Calculated properties

## o-hafnia (Pca2₁), vacancy-titanium pair (VHf–TiHf), in its lowest form at each charge
DFT (r2SCAN) results
remark: not checked against measurements
relaxation volume (charge -2, Fermi level at the valence band top): 2.4 Å³
relaxation volume (charge -2, Fermi level at the conduction band bottom): -1.1 Å³
slope of the formation energy with tensile biaxial strain in the (001) plane (charge -2, Fermi level at the valence band top): 86 meV/%
slope of the formation energy with tensile strain under uniaxial stress along [100] (charge -2, Fermi level at the valence band top): 103 meV/%

## 4H-silicon carbide (P6₃mc), yttrium at the silicon position (YSi), in its lowest form at each charge
DD-r2SCAN results
remark: not checked against measurements
relaxation volume (charge -1, Fermi level at the valence band top): 15.0 Å³
relaxation volume (charge -1, Fermi level at the conduction band bottom): 14.6 Å³
slope of the formation energy with tensile biaxial strain in the (001) plane (charge -1, Fermi level at the valence band top): -424 meV/%
slope of the formation energy with tensile strain under uniaxial stress along [100] (charge -1, Fermi level at the valence band top): -169 meV/%